First-principles data

When H interstitial in amorphous InGaZnO₄ (cooling rate 270 K/ps) is calculated with HSE06 hybrid DFT (remark: a learned potential made the glass; not checked against measurements; the RPA puts such levels lower in energy), the std. dev. over samples of the (+1/-1) CTL (lowest-energy site per charge state, hydride sites only at charge -1) is 0.13 eV. When interstitial H in amorphous In-Ga-Zn oxide (In:Ga:Zn = 1:3:6) is calculated with DD-PBE0 (remark: a learned potential made the glass; not checked against measurements; some of its traps are shallow in r2SCAN, and may ionise in a larger cell), the sample-to-sample standard deviation of the +1/-1 charge-state transition level, between the ground-state sites of each charge is 0.25 eV. When interstitial H in a non-crystalline In-Ga-Zn mixed oxide (In:Ga:Zn = 3:2:1 by moles of metal) is calculated with DD-PBE0 (remark: a learned potential made the glass; not checked against measurements), the std. dev. over samples of the (+1/-1) CTL (lowest-energy site per charge state, hydride sites only at charge -1) is 0.14 eV. When interstitial H in amorphous In-Ga oxide (In:Ga = 2:1) is calculated with HSE06 (relaxed in HSE06) (remark: a learned potential made the glass; not checked against measurements; the RPA puts such levels lower in energy), the std. dev. over samples of the (+1/-1) CTL (lowest-energy site per charge state, hydride sites only at charge -1) is 0.13 eV. We ran HSE06 hybrid DFT on amorphous indium gallium oxide (In:Ga = 1:5 in atomic ratio) with interstitial hydrogen (remark: a learned potential made the glass; not checked against measurements; the RPA puts such levels lower in energy) and found that its std. dev. over samples of the (+1/-1) CTL (lowest-energy site per charge state, hydride sites only at charge -1) is 0.19 eV and its sample-to-sample standard deviation of the +1/-1 charge-state transition level, between the ground-state sites of each charge is 0.19 eV. We ran HSE06 hybrid DFT on interstitial H in amorphous In-Ga oxide (In:Ga = 1:1) (remark: a learned potential made the glass; not checked against measurements; the RPA puts such levels lower in energy) and found that its std. dev. over samples of the (+1/-1) CTL (lowest-energy site per charge state, hydride sites only at charge -1) is 0.08 eV. When amorphous indium zinc oxide (In:Zn = 5:1 in atomic ratio) with interstitial hydrogen is calculated with DD-PBE0 (remark: a learned potential made the glass; not checked against measurements; some of its traps are shallow in r2SCAN, and may ionise in a larger cell), the sample-to-sample standard deviation of the +1/-1 charge-state transition level, between the ground-state sites of each charge is 0.24 eV. We ran HSE06 (relaxed in HSE06) on an O vacancy in amorphous In-Ga-Zn oxide (In:Ga:Zn = 5:1:3) (remark: a learned potential made the glass; not checked against measurements; the RPA puts such levels lower in energy; some of its traps are shallow in r2SCAN, and may ionise in a larger cell) and found that its sample-to-sample standard deviation of the +2/0 charge-state transition level, between the ground-state sites of each charge is 0.11 eV. We ran HSE06 (relaxed in HSE06) on interstitial H in amorphous In-Ga-Zn oxide (In:Ga:Zn = 2:2:1) (remark: a learned potential made the glass; not checked against measurements; the RPA puts such levels lower in energy) and found that its std. dev. over samples of the (+1/-1) CTL (lowest-energy site per charge state, hydride sites only at charge -1) is 0.12 eV. We ran DD-PBE0 on oxygen vacancy in 2:1:1 amorphous In-Ga-Zn oxide (In:Ga:Zn cation ratio) (remark: a learned potential made the glass; not checked against measurements) and found that its sample-to-sample standard deviation of the +2/0 charge-state transition level, between the ground-state sites of each charge is 0.14 eV. When interstitial H in a non-crystalline In-Ga-Zn mixed oxide (In:Ga:Zn = 2:3:1 by moles of metal) is calculated with HISS (remark: a learned potential made the glass; not checked against measurements; some of its traps are shallow in r2SCAN, and may ionise in a larger cell), the sample-to-sample standard deviation of the +1/-1 charge-state transition level, between the ground-state sites of each charge is 0.19 eV. When oxygen vacancy in 1:2:1 amorphous In-Ga-Zn oxide (In:Ga:Zn cation ratio) is calculated with HSE06 (relaxed in HSE06) (remark: a learned potential made the glass; not checked against measurements; the RPA puts such levels lower in energy), the sample-to-sample standard deviation of the +2/0 charge-state transition level, between the ground-state sites of each charge is 0.19 eV. When H interstitial defect in amorphous In₂O₃ is calculated with HISS (remark: a learned potential made the glass; not checked against measurements; some of its traps are shallow in r2SCAN, and may ionise in a larger cell), the sample-to-sample standard deviation of the +1/-1 charge-state transition level, between the ground-state sites of each charge is 0.19 eV. When an O vacancy in amorphous In-Ga-Zn oxide (In:Ga:Zn = 1:3:2) is calculated with HSE06 hybrid DFT (remark: a learned potential made the glass; not checked against measurements; the RPA puts such levels lower in energy), the sample-to-sample standard deviation of the +2/0 charge-state transition level, between the ground-state sites of each charge is 0.20 eV. When oxygen vacancy in 5:1:6 amorphous In-Ga-Zn oxide (In:Ga:Zn cation ratio) is calculated with DD-PBE0 (remark: a learned potential made the glass; not checked against measurements; some of its traps are shallow in r2SCAN, and may ionise in a larger cell), the sample-to-sample standard deviation of the +2/0 charge-state transition level, between the ground-state sites of each charge is 0.12 eV. We ran HSE06 (relaxed in HSE06) on interstitial H in amorphous In-Ga oxide (In:Ga = 3:1) (remark: a learned potential made the glass; not checked against measurements; the RPA puts such levels lower in energy; some of its traps are shallow in r2SCAN, and may ionise in a larger cell) and found that its sample-to-sample standard deviation of the +1/-1 charge-state transition level, between the ground-state sites of each charge is 0.12 eV. When interstitial H in a non-crystalline In-Ga-Zn mixed oxide (In:Ga:Zn = 2:1:3 by moles of metal) is calculated with HSE06 hybrid DFT (remark: a learned potential made the glass; not checked against measurements; the RPA puts such levels lower in energy), the std. dev. over samples of the (+1/-1) CTL (lowest-energy site per charge state, hydride sites only at charge -1) is 0.11 eV. We ran r2SCAN meta-GGA on oxygen vacancy in amorphous mixed In–Zn oxide, metal ratio In:Zn = 1:1 (remark: a learned potential made the glass; not checked against measurements; the RPA puts such levels lower in energy; some of its traps are shallow in r2SCAN, and may ionise in a larger cell) and found that its sample-to-sample standard deviation of the +2/0 charge-state transition level, between the ground-state sites of each charge is 0.12 eV. We ran DD-PBE0 on oxygen vacancy in 2:1:2 amorphous In-Ga-Zn oxide (In:Ga:Zn cation ratio) (remark: a learned potential made the glass; not checked against measurements) and found that its sample-to-sample standard deviation of the +2/0 charge-state transition level, between the ground-state sites of each charge is 0.12 eV. When oxygen vacancy in amorphous mixed Ga–Zn oxide, metal ratio Ga:Zn = 2:1 is calculated with r2SCAN meta-GGA (remark: a learned potential made the glass; not checked against measurements; the RPA puts such levels lower in energy), the sample-to-sample standard deviation of the +2/0 charge-state transition level, between the ground-state sites of each charge is 0.20 eV. We ran r2SCAN meta-GGA on amorphous indium zinc oxide (In:Zn = 2:1 in atomic ratio) with interstitial hydrogen (remark: a learned potential made the glass; not checked against measurements; the RPA puts such levels lower in energy) and found that its std. dev. over samples of the (+1/-1) CTL (lowest-energy site per charge state, hydride sites only at charge -1) is 0.07 eV. When an O vacancy in amorphous Ga-Zn oxide (Ga:Zn = 1:5) is calculated with r2SCAN meta-GGA (remark: a learned potential made the glass; not checked against measurements; the RPA puts such levels lower in energy), the sample-to-sample standard deviation of the +2/0 charge-state transition level, between the ground-state sites of each charge is 0.12 eV. We ran r2SCAN meta-GGA on amorphous indium zinc oxide (In:Zn = 1:2 in atomic ratio) with interstitial hydrogen (remark: a learned potential made the glass; not checked against measurements; the RPA puts such levels lower in energy) and found that its std. dev. over samples of the (+1/-1) CTL (lowest-energy site per charge state, hydride sites only at charge -1) is 0.10 eV. When amorphous indium zinc oxide (In:Zn = 1:5 in atomic ratio) with interstitial hydrogen is calculated with HSE06 hybrid DFT (remark: a learned potential made the glass; not checked against measurements; the RPA puts such levels lower in energy; some of its traps are shallow in r2SCAN, and may ionise in a larger cell), the sample-to-sample standard deviation of the +1/-1 charge-state transition level, between the ground-state sites of each charge is 0.24 eV.